First-principles data

* Ca3Al2N4 (C2/c), Si on Al's site: DD-RSH-CAM (+/0) charge transition level above the VBM 4.43 eV, (+/0) charge transition level below the CBM 0.06 eV
* cubic IrNdSi (P2₁3, No. 198), (111) slab, Ir termination above 3 Si: r²SCAN E_vac − EF 4.1 eV
* triclinic AgCu₃In₄Te₈ (P1, No. 1), (102) slab, Te termination above Cu₂In₂Te₂, from the bulk band edges: HSE electron affinity 4.2 eV
* Fe2P-type GePt₂, (112̄1) slab, Ge termination above Pt: r²SCAN E_vac − EF 5.1 eV
* trigonal HgSeSn (P3m1, No. 156), (011̄2) slab, Se termination above Sn and, on the other side, Hg termination above Sn: r²SCAN+rVV10 average surface energy 0.35 J m-2, half the trace of the mean surface stress tensor (tensile positive) 0.6 N/m
* Cr(BF4)2 (C2/c), (110) surface, ending in F over 3 F: r²SCAN+U surface energy 0.2 J m-2
* beta-GeSe₂, point defect V_Se, site 4e at 0.17 0.02 0.19, in the growth that favours it most: r²SCAN+rVV10 with HSE06 band edges (remark: further charges may be stable) energy of defect formation with the Fermi level at the gap centre 0.98 eV
* hexagonal Ba₂RhZn (P6₃/mmc, No. 194): r²SCAN+rVV10 energy cost of exfoliation per unit area (ΔE_exf) 33.9 meV/Å^2, layer exfoliation energy (ΔE_exf) 144 meV atom⁻¹, exfoliation energy for a more favorable stacking order 34.5 meV/Å^2, density of states D(EF) of the free-standing layer 0.96 per eV per atom, work function of the layer 2.82 eV
* monoclinic Ge₃Mg₂O₈ (C2/m, No. 12), point defect V_O, site 8j at 0.11 0.23 0.87: r²SCAN with HSE06 band edges (remark: further charges may be stable) 0–0 transition energy for hole capture starting from charge state 0 3.18 eV, reorganization energy for hole capture by the q = 0 defect 1.52 eV, average vibrational quantum for hole capture by a center of charge 0 53 meV, S (Huang–Rhys, lower bound) for h⁺ capture at q = 0 28.8, classical nonradiative hole-trapping barrier (defect charge 0 before capture) 0.45 eV, emission maximum assuming radiative hole capture by a center of charge 0 1.66 eV
* cubic CaF₂, point defect O_F: r²SCAN (remark: the host may rearrange around O_F(+2); the host may rearrange around O_F(+1)) (2+/+) charge transition level above the VBM -0.09 eV
* corundum (Al₂O₃), Hf_Al–Zr_Al center: r²SCAN (2+/+) charge transition level above the VBM 4.27 eV, (+/0) charge transition level above the VBM 5.05 eV, (0/-) charge transition level above the VBM 5.98 eV, (-/2-) charge transition level above the VBM 7.04 eV
* tetragonal Ag₂Zr (I4/mmm, No. 139), (001) slab, Ag termination above Zr: r²SCAN E_vac − EF 4.5 eV
* scheelite-type CrO₄Sr, point defect Y_Sr: r²SCAN with HSE06 band edges (remark: further charges may be stable) 0–0 transition energy for hole capture starting from charge state 0 2.84 eV, reorganization energy for hole capture by the q = 0 defect 0.83 eV, average vibrational quantum for hole capture by a center of charge 0 80 meV, S (Huang–Rhys, lower bound) for h⁺ capture at q = 0 10.3, classical nonradiative hole-trapping barrier (defect charge 0 before capture) 1.22 eV, emission maximum assuming radiative hole capture by a center of charge 0 2.01 eV
* Ba2InSn (P21/m), (100) surface, ending in In over Ba: r²SCAN surface energy 0.6 J m-2
* trirutile O₆Ta₂Zn, point defect Hᵢ, in the growth that favours it most: r²SCAN with HSE06 band edges energy of defect formation with the Fermi level at the gap centre 0.17 eV
* orthorhombic N₂OSi₂ (Cmc2₁, No. 36), O_N–O_N center: HSE (remark: the host may rearrange around O_N–O_N(0)) magnetic moment (q = 0) 0 μ_B
* monoclinic BBiCo₂O₁₀P₂ (P2₁/m, No. 11), (010) slab, a half layer of O termination above a half layer of O, P, Co, O, O, BiBO₂, O, O, Co, P and 2 O: r²SCAN+U occupied surface-state level above the bulk VBM 0.45 eV, energy of the lowest unoccupied surface state below the CBM 0.27 eV, directionally averaged tensile surface stress 1.2 N/m
* wurtzite BeO, Li_Be–V_O center: r²SCAN metastable (-/2-) charge transition level above the VBM 8.44 eV
* orthorhombic AlO₄RbSi (Pna2₁, No. 33), point defect V_Rb, in the growth that favours it most: r²SCAN with HSE06 band edges (remark: further charges may be stable) defect formation energy at the valence band maximum (q = 0) 1.97 eV, defect formation energy at the valence band maximum (q = -1) 3.49 eV
* Ga₁.₂₅Al₀.₇₅Se₃ (Cc, No. 9), chemically disordered alloy: r²SCAN alloy mixing energy E_mix 1.5 meV atom⁻¹, interaction parameter of mixing Ω_mix 0.016 eV per shared site, mass density 4.54 g cm⁻³, excess volume over the linear Vegard interpolation between end members -0.2 %
* hexagonal BaGeO₉Si₃ (P6̄c2, No. 188), point defect Ge_Si, in the growth that favours it most: r²SCAN with HSE06 band edges energy of defect formation with the Fermi level at the gap centre 0.45 eV
* hexagonal BErNi₄ (P6/mmm, No. 191), (0001) slab, ErNi₂ termination above 3 Ni: r²SCAN E_vac − EF 4.3 eV
* beta-B₄CaO₇, (010) slab, 2 O termination above CaB₂: r²SCAN surface energy 0.9 J m-2
* cubic Au₃Bi₄La₃ (I4̄3d, No. 220), point defect Au_La: r²SCAN+rVV10 with HSE06 band edges unpaired-spin count for q = -1 1, unpaired-spin count for q = -2 0.00